Computed values

compound & system & method & remark & result \\
\hline
held-flat layered hexagonal Al$_{0.67}$Sc$_{0.33}$N with 12.5% O substituting on the anion sublattice and 4.17% charge-compensating vacancies on the cation sublattice & 0 GPa, Al$_{30}$Sc$_{16}$N$_{42}$O$_{6}$ quasirandom supercell, single configuration & r2SCAN+rVV10 & - & V per cation 21.74 Å3; lattice parameter ratio c/a 1.246 \\
wurtzite AlN with Sc on 16.7% of the cation sites & (0001) film at -2% biaxial strain, one quasi-random Al40Sc8N48 cell, uniform polarization reversal through the layered hexagonal structure & r2SCAN+rVV10 & - & volume per cation site (TS) 19.15 Å3; c/a ratio at the transition state 1.461; calculated bandgap (at the transition state) 2.5 eV \\
polar Pca2₁ ZrO$_{2}$ containing Ca on 3.12% of cation sites together with compensating O-site vacancies on 1.56% of O sites & (111) epitaxial film, -3% biaxial strain, alloy modeled by one Zr$_{31}$CaO$_{63}$ SQS & r2SCAN+rVV10 & - & V per cation 32.96 Å3; avg. polar displacement of anions vs. ideal fluorite lattice sites 0.287 angstrom; mean in-plane stress (tensile positive) -12.1 GPa \\
polar Pca2₁ HfO$_{2}$ containing Mg on 3.12% of cation sites together with compensating O-site vacancies on 1.56% of O sites & film orientation (111), biaxial strain +3%, one Hf$_{31}$MgO$_{63}$ SQS, switching path: uniform, polar ↔ spacer layer swap & r2SCAN+rVV10 & another path to the same state is lower & volume per cation site (TS) 35.41 Å3; calculated bandgap (at the transition state) 4.4 eV \\
HfO$_{2}$:(Al,F) in the polar Pca2₁ phase, 6.25% cation-site Al and 3.12% anion-site F & zero stress, one Hf$_{30}$Al$_{2}$O$_{62}$F$_{2}$ SQS supercell, coherent switching, oxygen moving across the cation planes, Pbcm pathway & r2SCAN+rVV10 & - & volume per cation site (TS) 32.09 Å3; calculated bandgap (at the transition state) 4.8 eV \\
wurtzite AlN doped with 16.7% Lu on the cation sites & (0001) film under 0% biaxial strain, one quasirandom Al$_{40}$Lu$_{8}$N$_{48}$ supercell, lowest of the unconstrained polarization-reversal paths found, 48 f.u. reversed & r2SCAN+rVV10 & - & volume per cation site (TS) 22.87 Å3; c/a ratio at the transition state 1.601; calculated bandgap (at the transition state) 3.6 eV \\
scandium-doped HfO$_{2}$, antipolar orthorhombic phase (Pbca), 6.25% of cation sites doped, 1.56% of oxygen sites vacant as compensation & 0 GPa, Hf$_{30}$Sc$_{2}$O$_{63}$ quasirandom supercell, single configuration & r2SCAN+rVV10 & - & V per cation 32.93 Å3 \\
polar orthorhombic (Pca21) Hf0.5Zr0.5O2 with Y on 3.12% of the cation sites and Ta on 3.12% of the cation sites & stress-free, one quasi-random Hf15Zr15YTaO64 cell, lowest unconstrained path found for polarization reversal in 32 formula units & r2SCAN+rVV10 & - & volume per cation site (TS) 33.55 Å3; calculated bandgap (at the transition state) 4.4 eV \\
polar orthorhombic (Pca21) HfO2 & (011) film at +2% biaxial strain, uniform polarization reversal with the polar and spacer layers swapping roles & r2SCAN+rVV10 & - & volume per cation site (TS) 34.26 Å3; calculated bandgap (at the transition state) 5.4 eV \\
Ti-doped polar orthorhombic Hf$_{0.5}$Zr$_{0.5}$O$_{2}$ (Pca2₁) with Ti on 6.25% of cation sites & film orientation (111), biaxial strain -3%, one Hf$_{15}$Zr$_{15}$Ti$_{2}$O$_{64}$ SQS, switching path: uniform, polar ↔ spacer layer swap & r2SCAN+rVV10 & - & volume per cation site (TS) 32.89 Å3; calculated bandgap (at the transition state) 3.4 eV \\
polar orthorhombic (Pca21) Hf0.5Zr0.5O2 with Sc on 6.25% of the cation sites and compensating vacancies on 1.56% of the O sites & (111) film at +1% biaxial strain, one quasi-random Hf15Zr15Sc2O63 cell, uniform polarization reversal with oxygen crossing the cation planes, through Pbcm & r2SCAN+rVV10 & - & volume per cation site (TS) 33.39 Å3; calculated bandgap (at the transition state) 3.9 eV \\
polar orthorhombic (space group No. 29) HfO$_{2}$ with Sc on 6.25% of cation sites, compensating V_O on 1.56% and uncompensated V_O on 1.56% of O sites & σ = 0, one Hf$_{30}$Sc$_{2}$O$_{62}$ SQS supercell, coherent polarization reversal with polar/spacer layer exchange & r2SCAN+rVV10 & another path to the same state is lower & volume per cation site (TS) 34.97 Å3; calculated bandgap (at the transition state) 1.6 eV \\
polar o-Hf$_{0.5}$Zr$_{0.5}$O$_{2}$ (Pca2_1) with a cation sublattice that is 12.5% Nb and 3.12% vacant, the vacancies compensating the Nb & zero stress, single Zr$_{14}$Hf$_{13}$Nb$_{4}$O$_{64}$ SQS, homogeneous polarization switching via the tetragonal phase & r2SCAN+rVV10 & the tetragonal structure is no minimum here, so the path may pass by others & volume per cation site (TS) 33.61 Å3; calculated bandgap (at the transition state) 3.5 eV \\
tetragonal (P42/nmc) ZrO2 with Fe on 12.5% of the cation sites and compensating vacancies on 3.12% of the O sites & stress-free, one quasi-random Zr28Fe4O62 cell & r2SCAN+rVV10 & the tetragonal cell is distorted, and is tetragonal only on average & V per cation 33.31 Å3; net spin magnetic moment of the simulation cell, parallel initial spins 20 μB \\
wurtzite Ga0.75Sc0.25N with B on 4.17% of the cation sites & stress-free, one quasi-random Ga34Sc12B2N48 cell, lowest unconstrained path found for polarization reversal in 48 formula units & r2SCAN+rVV10 & - & volume per cation site (TS) 23.81 Å3; c/a ratio at the transition state 1.578; calculated bandgap (at the transition state) 2.6 eV \\
wurtzite AlN co-doped with Mg (25% of cation sites) and Si (25% of cation sites) & 0 GPa, Al$_{24}$Mg$_{12}$Si$_{12}$N$_{48}$ quasirandom supercell, single configuration & r2SCAN+rVV10 & - & V per cation 21.04 Å3; lattice parameter ratio c/a 1.594; ⟨u⟩ 0.3824 \\
wurtzite GaN with Zn on 6.25% of the cation sites and Mo on 2.08% of the cation sites & stress-free, one quasi-random Ga44Zn3MoN48 cell, uniform polarization reversal through the layered hexagonal structure & r2SCAN+rVV10 & - & volume per cation site (TS) 22.35 Å3; c/a ratio at the transition state 1.427; calculated bandgap (at the transition state) 1.2 eV \\
polar orthorhombic (Pca21) ZrO2 with Sr on 3.12% of the cation sites and compensating vacancies on 1.56% of the O sites & (001) film at +3% biaxial strain, one quasi-random Zr31SrO63 cell, uniform polarization reversal with the polar and spacer layers swapping roles & r2SCAN+rVV10 & - & volume per cation site (TS) 35.80 Å3; calculated bandgap (at the transition state) 3.9 eV \\
wurtzite AlN doped with 16.7% La on the cation sites & zero external stress, single Al$_{40}$La$_{8}$N$_{48}$ SQS cell, concerted ferroelectric switching via layered hexagonal geometry & r2SCAN+rVV10 & - & volume per cation site (TS) 23.11 Å3; c/a ratio at the transition state 1.305; calculated bandgap (at the transition state) 2.2 eV \\
Gd,Sc-codoped polar orthorhombic (Pca2_1) HfO$_{2}$ with Gd on 3.12% and Sc on 3.12% of the cation sites and compensating vacancies on 1.56% of the O sites & σ = 0, one Hf$_{30}$GdScO$_{63}$ SQS supercell, coherent polarization reversal with polar/spacer layer exchange & r2SCAN+rVV10 & another path to the same state is lower; 4f levels left out & volume per cation site (TS) 35.50 Å3; calculated bandgap (at the transition state) 4.2 eV \\
antipolar orthorhombic (Pbca) Hf0.5Zr0.5O2 with Gd on 3.12% of the cation sites and F on 1.56% of the anion sites & stress-free, one quasi-random Zr16Hf15GdO63F cell & r2SCAN+rVV10 & - & V per cation 33.52 Å3 \\
La,Ce-codoped polar orthorhombic (Pca2_1) HfO$_{2}$ with La on 12.5% and Ce on 6.25% of the cation sites and compensating vacancies on 3.12% of the O sites & 0 GPa, Hf$_{26}$La$_{4}$Ce$_{2}$O$_{62}$ quasirandom supercell, single configuration & r2SCAN+rVV10 & the polar phase is strongly distorted & V per cation 34.95 Å3; avg. polar displacement of anions vs. ideal fluorite lattice sites 0.185 angstrom \\
Y,Ti-codoped polar orthorhombic (Pca2_1) ZrO$_{2}$ with Y on 6.25% and Ti on 3.12% of the cation sites and compensating vacancies on 1.56% of the O sites & σ = 0, one Zr$_{29}$Y$_{2}$TiO$_{63}$ SQS supercell, coherent polarization reversal with polar/spacer layer exchange & r2SCAN+rVV10 & - & volume per cation site (TS) 34.08 Å3; calculated bandgap (at the transition state) 3.2 eV \\
Y,Sc-codoped polar orthorhombic (Pca2_1) HfO$_{2}$ with Y on 3.12% and Sc on 3.12% of the cation sites and compensating vacancies on 1.56% of the O sites & 0 GPa, Hf$_{30}$YScO$_{63}$ quasirandom supercell, single configuration & r2SCAN+rVV10 & - & V per cation 33.34 Å3; avg. polar displacement of anions vs. ideal fluorite lattice sites 0.273 angstrom \\